Task: estimate the DFT (PBEsol) result for Ba2MgPd (space group R3m).
Answer: bulk modulus 17 GPa

Task: estimate the DFT (PBEsol) result for Pb$_{3}$Sn$_{2}$GeTe$_{6}$ (space group P1).
Answer: bulk modulus 39 GPa

Task: estimate the Stillinger-Weber (force field) result for Hg$_{5}$CdSe$_{2}$Te$_{4}$ (space group C2).
Answer: bulk modulus 45 GPa

Q: What does DFT (PBEsol) give for Sc$_{2}$SrBaS$_{6}$ (space group Cm)?
A: The bulk modulus is 37 GPa.

Task: estimate the DFT (PBEsol) result for Zn$_{4}$YAl (space group P6/mmm).
Answer: bulk modulus 86 GPa

Task: estimate the DFT (PBEsol) result for Hf3C2P (space group P-3m1).
Answer: bulk modulus 208 GPa

Q: What does PET-OMAD-S+D3(BJ) (machine-learned potential) give for GaBNAs (space group P$\bar{6}$m2)?
A: The bulk modulus is 81 GPa.

Q: What does rVV10 give for In4Se3S (space group Cm)?
A: The bulk modulus is 29 GPa.

Q: What does SevenNet-0 (machine-learned potential) give for PtLi$_{2}$Cs$_{2}$O$_{4}$ (space group C2/m)?
A: The bulk modulus is 57 GPa.

Task: estimate the PET-OMat-S (machine-learned potential) result for SnHgAs$_{2}$ (space group I$\bar{4}$2d).
Answer: bulk modulus 46 GPa

Task: estimate the PET-OMAD-S (machine-learned potential) result for Mo$_{2}$WNb (space group P4/mmm).
Answer: bulk modulus 244 GPa

Task: estimate the DFT (PBEsol) result for Cs2Li4AsSb (space group Pmm2).
Answer: bulk modulus 18 GPa

Task: estimate the SevenNet-l3i5 (machine-learned potential) result for YAuSi (space group P-6m2).
Answer: bulk modulus 87 GPa

Q: What does BEEF-vdW give for SnSrSe$_{2}$ (space group R$\bar{3}$m)?
A: The bulk modulus is 42 GPa.

Task: estimate the HSE12s result for Mo$_{2}$TaN$_{3}$ (space group R32).
Answer: bulk modulus 397 GPa

Q: What does DFT (PBEsol) give for Sr2Cu3Ge (space group R-3m)?
A: The bulk modulus is 62 GPa.

Task: estimate the HSE06 hybrid DFT result for CsK3Pb4O6 (space group R3).
Answer: bulk modulus 19 GPa

Task: estimate the DFT-LDA result for GaBP$_{2}$ (space group Cm).
Answer: bulk modulus 121 GPa

Task: estimate the r2SCAN meta-GGA result for PbZrCa$_{2}$O$_{6}$ (space group R3).
Answer: bulk modulus 141 GPa

Task: estimate the Hartree-Fock result for TaCrSrBaO$_{6}$ (space group F$\bar{4}$3m) (remark: not the ground state).
Answer: bulk modulus 185 GPa

Task: estimate the SevenNet-0 (machine-learned potential) result for SnAlRe (space group I4mm).
Answer: bulk modulus 114 GPa

Task: estimate the r2SCAN+D3(BJ) result for Hf2TaSe4Te2 (space group C2/m).
Answer: bulk modulus 30 GPa

Q: What does DFT (PBEsol) give for BaTe (space group P6$_{3}$/mmc)?
A: The bulk modulus is 31 GPa.
In experiments on BaTe (6-coordinated), the bulk modulus is 29.4 GPa.

Task: estimate the SevenNet-l3i5 (machine-learned potential) result for ZrScY (space group I4mm).
Answer: bulk modulus 61 GPa